Si(OH)3-SiF3(aq), initial state, bond at the dash not yet attacked; B3LYP-D4/C-PCM; Si-Si distance (bond to the leaving group): 2.335 Å
intermediate in the aqueous cleavage of the Si-Si bond of Si(SiH3)F2-SiH3 (a cluster model of silicon) by water, 2 further explicit waters, in pure water, associative path; at this point: adduct; B3LYP-D4/C-PCM; Si-Si distance (bond to the leaving group): 2.355 Å; Si-O distance (new bond): 1.723 Å; angle between the new bond and the bond to the leaving group: 117 degrees
the first transition state in the aqueous oxidation of the Si-Si bond of SiHF-Si on an edge of a ten-atom cage cut from silicon and capped with H, as on a (100) face (a cluster model of silicon) by H2O2 with NH3, 3 further explicit waters, etchant at 1 mol/L, its parts already together, multistep oxidation; at this point: Si-O forms and H transfer; B3LYP-D4/C-PCM; Si-Si distance (bond to the leaving group): 2.351 Å; magnitude of the imaginary frequency: 626 cm-1; Si-O distance (forming bond): 2.466 Å; angle between the forming bond and the bond to the leaving group: 87 degrees
the first transition state in the aqueous oxidation of the Si-Si bond of Si(SiH3)2F-SiH3 (a cluster model of silicon) by peracetic acid with HF, 3 further explicit waters, etchant at 1 mol/L, its parts already together, multistep oxidation; at this point: Si-O forms and H transfer; B3LYP-D4/C-PCM; Si-Si distance (bond to the leaving group): 2.354 Å; magnitude of the imaginary frequency: 274 cm-1; Si-O distance (forming bond): 2.222 Å; angle between the forming bond and the bond to the leaving group: 82 degrees
third intermediate in the aqueous cleavage of the Si-Si bond of Si(OH)3-SiF3 (a cluster model of silicon) by OH⁻, 3 further explicit waters, etchant at 1 mol/L, associative path; at this point: with the bond broken and a new group on the center; B3LYP-D4/C-PCM; Si-Si distance (bond to the leaving group): 4.377 Å
the second transition state in the aqueous cleavage of the Si-Si bond of SiH2(SiH3)-SiH3 (a cluster model of silicon) by OH⁻, 2 further explicit waters, etchant at 1 mol/L, associative path; at this point: Si-Si breaks; B3LYP-D4/C-PCM; Si-Si distance (bond to the leaving group): 2.726 Å; magnitude of the imaginary frequency: 107 cm-1
the second transition state in the aqueous cleavage of the Si-Si bond of Si(SiH3)(OH)2-SiH3 (a cluster model of silicon) by HF2⁻, 6 further explicit waters, etchant at 1 mol/L, associative path; at this point: Si-Si breaks; B3LYP-D4/C-PCM; Si-Si distance (bond to the leaving group): 3.260 Å; magnitude of the imaginary frequency: 63 cm-1
intermediate formed when ClO⁻ oxidizes the Si-Si bond of the silicon model cluster SiH(SiH3)F-SiH3 in water, 3 further explicit waters, etchant at 1 mol/L, multistep oxidation; at this point: adduct; B3LYP-D4/C-PCM; Si-Si distance (bond to the leaving group): 2.364 Å; Si-O distance (new bond): 1.939 Å; angle between the new bond and the bond to the leaving group: 86 degrees
the third transition state in the aqueous cleavage of the Si-Si bond of Si(OH)3-SiH(SiH3)2 (a cluster model of silicon) by F⁻, 3 further explicit waters, etchant at 1 mol/L, associative path; at this point: H transfer; B3LYP-D4/C-PCM; Si-Si distance (bond to the leaving group): 4.081 Å; magnitude of the imaginary frequency: 1135 cm-1
first saddle point on the aqueous pathway for Si-Si bond cleavage in Si(SiH3)3-SiH3 (Si cluster model) by OH⁻, 3 further explicit waters, etchant at 1 mol/L, associative path; at this point: Si-O forms; B3LYP-D4/C-PCM; Si-Si distance (bond to the leaving group): 2.446 Å; magnitude of the imaginary frequency: 78 cm-1; Si-O distance (forming bond): 2.099 Å; angle between the forming bond and the bond to the leaving group: 179 degrees
the second transition state in the aqueous oxidation of the Si-Si bond of Si(OH)2-Si on an edge of a ten-atom cage cut from silicon and capped with H, as on a (100) face (a cluster model of silicon) by H2O2 with F⁻, 3 further explicit waters, etchant at 1 mol/L, its parts already together, multistep oxidation; at this point: Si-Si breaks; B3LYP-D4/C-PCM; Si-Si distance (bond to the leaving group): 3.547 Å; magnitude of the imaginary frequency: 43 cm-1
the intermediate in the aqueous cleavage of the Si-Si bond of Si(OH)-Si at a corner of a ten-atom cage cut from silicon and capped with H, as on a (111) face (a cluster model of silicon) by water (helped by NH3), 3 further explicit waters, etchant at 1 mol/L, direct path with no adduct; at this point: with the bond broken and a new group on the center; B3LYP-D4/C-PCM; Si-Si distance (bond to the leaving group): 3.206 Å
second transition state in the aqueous cleavage of the Si-Si bond of SiH(OSiH3)2-SiH3 (a cluster model of silicon's native oxide) by HF2⁻ with NH4⁺, 3 further explicit waters, etchant at 1 mol/L, its parts already together, associative path; at this point: Si-Si breaks and 2 H transfers; B3LYP-D4/C-PCM; Si-Si distance (bond to the leaving group): 2.871 Å; magnitude of the imaginary frequency: 99 cm-1
intermediate formed when HO2⁻ oxidizes the Si-Si bond of the silicon model cluster Si(SiH3)(OH)2-SiH3 in water, no further explicit waters, etchant at 1 mol/L, multistep oxidation; at this point: adduct; B3LYP-D4/C-PCM; Si-Si distance (bond to the leaving group): 2.385 Å
transition state in the aqueous cleavage of the Si-Si bond of SiH(SiH3)2-SiH3 (a cluster model of silicon) by water, 2 further explicit waters, in pure water, direct path with no adduct; at this point: Si-O forms, Si-Si breaks and H transfer; B3LYP-D4/C-PCM; Si-Si distance (bond to the leaving group): 3.132 Å; magnitude of the imaginary frequency: 73 cm-1; Si-O distance (forming bond): 1.715 Å; angle between the forming bond and the bond to the leaving group: 79 degrees
transition state in the aqueous oxidation of the Si-Si bond of SiH(SiH3)2-SiH3 (a cluster model of silicon) by H2O2, no further explicit waters, etchant at 1 mol/L, one-step oxidation; at this point: 2 Si-O bonds form, Si-Si breaks and O-O breaks; B3LYP-D4/C-PCM; Si-Si distance (bond to the leaving group): 2.372 Å; magnitude of the imaginary frequency: 142 cm-1; Si-O distance (forming bond): 2.737 Å; angle between the forming bond and the bond to the leaving group: 50 degrees
first transition state in the aqueous cleavage of the Si-Si bond of Si(OH)2-Si on an edge of a ten-atom cage cut from silicon and capped with H, as on a (100) face (a cluster model of silicon) by acid hydrolysis with H3O⁺, 3 further explicit waters, etchant at 1 mol/L, direct path with no adduct; at this point: Si-O forms, Si-Si breaks and H transfer; B3LYP-D4/C-PCM; Si-Si distance (bond to the leaving group): 3.121 Å; magnitude of the imaginary frequency: 62 cm-1; Si-O distance (forming bond): 1.719 Å; angle between the forming bond and the bond to the leaving group: 175 degrees
reactant complex of the gas-phase oxidative addition Ru(cymene) + Si2H6 → Ru(cymene)(SiH3)2, triplet; cymene: p-cymene; ωB97X-V; Si-Si distance (bond that the reaction breaks): 2.34 Å; Si-Si Mayer bond order (bond that the reaction breaks): 0.94; Ru-Si distance (shorter bond that the reaction forms): 5.36 Å; Ru-Si Mayer bond order (shorter bond that the reaction forms): 0.00; Ru-Si distance (longer bond that the reaction forms): 5.83 Å; Ru-Si Mayer bond order (longer bond that the reaction forms): 0.00
first transition state in the aqueous cleavage of the Si-Si bond of SiF3-Si(SiH3)2GeH3 (a cluster model of SiGe) by water, 3 further explicit waters, in pure water, associative path; at this point: Si-O forms and H transfer; B3LYP-D4/C-PCM; Si-Si distance (bond to the leaving group): 2.345 Å; magnitude of the imaginary frequency: 214 cm-1; Si-O distance (forming bond): 2.258 Å; angle between the forming bond and the bond to the leaving group: 178 degrees
the first transition state in the aqueous oxidation of the Si-Si bond of SiHF2-SiH3 (a cluster model of silicon) by H2O2 with HCl, 3 further explicit waters, etchant at 1 mol/L, its parts already together, multistep oxidation; at this point: Si-O forms and H transfer; B3LYP-D4/C-PCM; Si-Si distance (bond to the leaving group): 2.358 Å; magnitude of the imaginary frequency: 378 cm-1; Si-O distance (forming bond): 1.913 Å; angle between the forming bond and the bond to the leaving group: 87 degrees
third transition state in the aqueous cleavage of the Si-Si bond of SiF-Si at a corner of a ten-atom cage cut from silicon and capped with H, as on a (111) face (a cluster model of silicon) by acid hydrolysis with H3O⁺, 3 further explicit waters, etchant at 1 mol/L, associative path; at this point: 2 H transfers; B3LYP-D4/C-PCM; Si-Si distance (bond to the leaving group): 4.110 Å; magnitude of the imaginary frequency: 275 cm-1
the transition state of the gas-phase oxidative addition Ir(Me-amd)(CO)2 + Si2H6 → Ir(Me-amd)(SiH3)2(CO)2, singlet path; Me-amd: N,N'-dimethylacetamidinate; ωB97X-D3(BJ); Si-Si distance (breaking bond): 2.41 Å; Si-Si Mayer bond order (breaking bond): 0.90; Ir-Si distance (shorter forming bond): 2.62 Å; Ir-Si Mayer bond order (shorter forming bond): 0.30; Ir-Si distance (longer forming bond): 2.87 Å; Ir-Si Mayer bond order (longer forming bond): 0.12
first intermediate in the aqueous cleavage of the Si-Si bond of SiH(OSiH3)2-SiH3 (a cluster model of silicon's native oxide) by NH2O⁻, 3 further explicit waters, etchant at 1 mol/L, associative path; at this point: adduct; B3LYP-D4/C-PCM; Si-Si distance (bond to the leaving group): 2.357 Å
the fifth transition state in the aqueous cleavage of the Si-Si bond of SiH2(NH2)-SiH3 (a cluster model of silicon-rich nitride) by F⁻, 3 further explicit waters, etchant at 1 mol/L, associative path; at this point: H transfer; B3LYP-D4/C-PCM; Si-Si distance (bond to the leaving group): 4.258 Å; magnitude of the imaginary frequency: 1136 cm-1